Computed values

Nb substituting for Zr in Hf2ZrTiN4 (P4/mmm) (1 in 4) was studied in r2SCAN, where its substitutional energy equals 1.39 eV.
Within WC, an Ag2MnCr2S6(010) slab (C2/m) (t_film = 10.2 Å) is found to have a total magnetic moment per atom of 0.82 Bohr magnetons per atom.
Hf substituting for Ta (site 3 of 3) in Ta3WO6 (R3) (1 in 12) was studied in HSE06 (remark: doubtful: the cells may differ in a second way, such as a distortion that only some of them made, so their differences needn't come from the stated change), where its DOS within ~0.4 eV of E_F equals 0.174 states/eV per atom.
A neutral La-site vacancy in LaYCN2O2 (P3m1) (periodic cell with 28 atoms) was studied in PBEsol+SOC, where its total spin magnetic moment of the cell equals 2.988 μ_B, its highest spin magnetic moment among all atomic sites equals 0.555 μ_B and its largest absolute orbital contribution to an atom's magnetic moment equals 0.003 μ_B.
an In4PAs3(10-10) slab (R-3m) (t_film = 3.4 Å) was studied in HSE06, where its vacuum work function equals 4.50 eV.
Within LAK, Sr2AgSbO6 (I4/m) is found to have a formation energy per atom of -2.02 eV per atom.
A neutral Au-on-Pd antisite defect in PdAu (C2/m) (periodic cell with 36 atoms) was studied in r2SCAN (remark: doubtful: the average over energy may be far from the value at the Fermi level itself, and can even change the other way), where its DOS within ~0.4 eV of E_F equals 0.756 states/eV per atom.
Within PBEsol, BaMg2PtAg (Fmm2) is found to have a lattice parameter a of 6.237 Å, a b of 6.247 Å, a c of 12.22 Å, a crystal density of 6.821 g/cm^3, a nearest-neighbor distance averaged over all atoms of 2.848 Å and an average distance from Ag to its 5 nearest neighbors of 2.833 Å.
Sn on the Pd site in CsCl-type PdIn (site fraction 1/16) was studied in r2SCAN, where its DOS within ~0.4 eV of E_F equals 0.314 states/eV per atom.
Within r²SCAN+SOC, a neutral C interstitial in Y6Si2PTe3 (C2/m) (36-atom cell, from the pure elements) (remark: doubtful: it includes the strain energy of another functional's geometry) is found to have a formation enthalpy of 2.09 eV.
Within HSE06, Rb3AsS4 (I-43m) is found to have a directionally averaged hole effective mass (harmonic mean) of 1.897 m₀.
Within PBEsol, Ru2CoAl3 (Fmmm) (remark: doubtful) is found to have a DOS within ~0.4 eV of E_F of 0.688 states/eV per atom.
Within HSE06, the (001) surface of Pt4In (Imma) (20.8 Å film) is found to have a vacuum work function of 4.57 eV.
W on the Ga site in α-gallia (site fraction 1/16) was studied in SCAN+rVV10 (remark: doubtful: it includes the strain energy of another functional's geometry), where its substitutional energy equals 3.43 eV.
W on the Nb site in NbMo5 (C2/m) (site fraction 1/6) was studied in HSE06 (remark: doubtful), where its substitutional energy equals 0.22 eV.
Within HSE06, Li on the Be site (site 1 of 2) in BeAs2 (C2/c) (x_Li = 12.5%) is found to have a calculated widest gap in the density of states around E_F of 0.569 eV and a calculated energy gap between occupied and unoccupied states of 0.000 eV.
Within PET-MAD-S 1.6 (machine-learned potential), Ag2AlF5 (Immm) is found to have a shear modulus (VRH average) of 22.83 GPa, an aggregate Young's modulus Y (VRH) of 62.09 GPa, an isotropic Poisson ratio (VRH) of 0.360, a polycrystalline longitudinal elastic wave velocity v_l of 4.379 km s⁻¹, a v_t (polycrystal) of 2.050 km s⁻¹ and a Debye temperature from elastic constants of 292.9 K.
Rb2MgCl2Br2 (I4/mmm) was studied in r2SCAN, where its directionally averaged hole effective mass (harmonic mean) equals 1.947 m₀.
Pt2SSe2Te (Cm) was studied in MS0, where its DOS within ~0.4 eV of E_F equals 0.193 states/eV per atom.
Within BEEF-vdW, a neutral Au-site vacancy in BaAuIn2Ge (I4mm) (periodic cell with 25 atoms) is found to have a DOS within ~0.4 eV of E_F of 0.398 states/eV per atom.
a MgHg2S3(100) slab (Cmc2_1) (t_film = 12.3 Å) was studied in HSE06, where its specific surface energy equals 0.19 J m-2.
Within r²SCAN+SOC, a neutral Pt-site vacancy (site 1 of 3) in PdPt3Ge2 (Pmc2_1) (supercell size: 24 atoms, reference: pure elements) (remark: doubtful: it includes the strain energy of another functional's geometry) is found to have a formation enthalpy of 0.67 eV.
Within HISS, a Fe2CoNi(11-20) slab (R3m) (t_film = 6.2 Å) is found to have a highest spin magnetic moment among all atomic sites of 3.356 μ_B.
Within PBEsol, a ScPtCu(100) slab (I4mm) (t_film = 8.4 Å) is found to have a vacuum work function of 3.87 eV.
Within HSE06, S substituting for N (site 2 of 2) in orthorhombic BeSiN2 (Pna21) (1 in 32) is found to have a substitutional energy of 5.47 eV.
Within optPBE-vdW, Pd6Au5Ag (P2/m) (remark: doubtful: it includes the strain energy of another functional's geometry) is found to have a formation energy per atom of -0.07 eV per atom.
Within HSE06, LaNi4Ge2 (I4/mcm) (remark: doubtful: it includes the strain energy of another functional's geometry) is found to have a formation energy per atom of -0.49 eV per atom.
Within HISS, a La2AsSe(110) slab (P4/mmm) (t_film = 6.1 Å) is found to have a calculated bandgap of 0.00 eV.
Co2ZrGe2 (Fmmm) was studied in HSE06, where its DOS within ~0.4 eV of E_F equals 0.337 states/eV per atom, its shear modulus (VRH average) equals 102.3 GPa, its aggregate Young's modulus Y (VRH) equals 258.6 GPa, its elastic tensor component C11 equals 298.2 GPa, its elastic tensor component C12 equals 125.1 GPa and its elastic tensor component C13 equals 120.5 GPa.
O on the C site in Ta2Mo2CN (P-3m1) (site fraction 1/4) was studied in r2SCAN, where its lattice parameter a equals 3.079 Å, its c equals 9.501 Å, its average distance from the dopant site to its 6 nearest neighbors equals 2.228 Å and its relative change in volume per atom equals -0.460 %.
Within SOGGA, Sr2MgIn2 (P4/mbm) is found to have a DOS within ~0.4 eV of E_F of 0.836 states/eV per atom.
Ga on the Si site in Mg3ZnSi2O8 (P-3m1) (site fraction 1/6) was studied in PBEsol, where its substitutional energy equals 5.30 eV.